With SevenNet-0 (machine-learned potential), we obtain for K₂LiHgF₆ (Fm-3m) a VRH Poisson's ratio of 0.320, a polycrystalline P-wave velocity of 3.612 km/s, a v_t (polycrystal) of 1.859 km/s and an elastic Debye temperature θ_D of 249.7 K.

Calculations on LuCu₆O₈ (Fm-3m) with PBEsol yield a VRH Poisson's ratio of 0.375.

Calculations on Na₁₀CuAgAs₄ (P2/m) with PBEsol yield a VRH Poisson's ratio of 0.329, a polycrystalline P-wave velocity of 3.623 km/s, a v_t (polycrystal) of 1.828 km/s and an elastic Debye temperature θ_D of 214.8 K.

Calculations on MnTe₂ (P-3m1) with rVV10 yield a VRH Poisson's ratio of 0.320.

With WC, we obtain for Be₃HgTe₄ (P-43m) a VRH Poisson's ratio of 0.284, a polycrystalline P-wave velocity of 3.888 km/s, a v_t (polycrystal) of 2.134 km/s and an elastic Debye temperature θ_D of 242.2 K.

With HSE06, we obtain for SrAlO₃ (Pm-3m) a VRH Poisson's ratio of 0.282, a polycrystalline P-wave velocity of 7.536 km/s, a v_t (polycrystal) of 4.150 km/s and an elastic Debye temperature θ_D of 620.9 K.

Calculations on MnPd5 (C2/m) with PBEsol (remark: not the ground state) yield a VRH Poisson's ratio of 0.355, a polycrystalline P-wave velocity of 4.865 km/s, a v_t (polycrystal) of 2.308 km/s and an elastic Debye temperature θ_D of 317.5 K.

In experiments on SiO2 (P3221), the Poisson's ratio is 0.077 (quartz). Calculations on α-quartz SiO₂ with r²SCAN (remark: doubtful: two programs disagree under PBEsol) yield a VRH Poisson's ratio of 0.082.

With r²SCAN, we obtain for Hf₆PdSb (Pm-3) a VRH Poisson's ratio of 0.297, a polycrystalline P-wave velocity of 3.929 km/s, a v_t (polycrystal) of 2.111 km/s and an elastic Debye temperature θ_D of 256.1 K.

With PBEsol, we obtain for BaSrMgH₆ (P3m1) a VRH Poisson's ratio of 0.184, a polycrystalline P-wave velocity of 5.009 km/s, a v_t (polycrystal) of 3.117 km/s and an elastic Debye temperature θ_D of 438.2 K.

When LaTe (Fm-3m) is measured, the Debye temperature is 175 K (NaCl type, calorimetric, from specific heat at helium temperatures). Calculations on rocksalt LaTe with HSE06 yield a VRH Poisson's ratio of 0.341, a polycrystalline P-wave velocity of 3.670 km/s, a v_t (polycrystal) of 1.802 km/s and an elastic Debye temperature θ_D of 186.6 K.

With PBEsol, we obtain for Ti₃SnC (Pm-3m) a VRH Poisson's ratio of 0.378, a polycrystalline P-wave velocity of 5.967 km/s, a v_t (polycrystal) of 2.642 km/s and an elastic Debye temperature θ_D of 361.8 K.